r²SCAN run on (201) tetragonal MnGe₂O₆ surface (P4₂/mnm) finished: E_surf = 1.39 J m⁻²
r²SCAN run on (110) cubic PtBe surface (P2₁3) finished: E_surf = 1.84 J m⁻²
r²SCAN run on (201) tetragonal SnGe₂O₆ surface (P4₂/mnm) finished: E_surf = 1.07 J m⁻²
r²SCAN run on (0001) rhombohedral WSi₂P₄ surface (R3m) finished: E_surf = 0.03 J m⁻²
r²SCAN run on MgNb2O6 (P-31m), (10-12) surface (remark: perhaps lowered by a distortion) finished: E_surf = 0.68 J m⁻²
r²SCAN run on (110) tetragonal germanium arsenide surface finished: E_surf = 0.45 J m⁻²
r2SCAN+rVV10 run on V2Ga5 (P4/mbm), (001) surface finished: E_surf = 1.85 J m⁻²
DFT-LDA run on (001) orthorhombic SrCa₂Cu₂ZnSi₃ surface (Cmcm) finished: E_surf = 1.21 J m⁻²